Computed values

a Si dangling bond (backed by two Si and one O) with added Br near the interface of HfO2 on Si(001), 0.5 Å into the Si from interface 1, the upper (001) face of Si against HfO2; HSE (remark: one site in one model; the site was built around H, so may be tight; a lower structure may be missing; the passivant also bonds to other atoms; not checked against measurements); binding energy with respect to atomic Br (positive = exothermic binding), q = 0 → 0: 2.92 eV; dissociation energy to release a free Br atom with the Fermi level at the VBM of Si (positive if bound): 2.63 eV; binding energy E_b with respect to a free Br atom (E_F at Si mid-gap, E_b > 0 if bound): 2.92 eV; Br detachment energy to a free atom (electron chemical potential at the Si conduction band bottom, positive if bound): 2.82 eV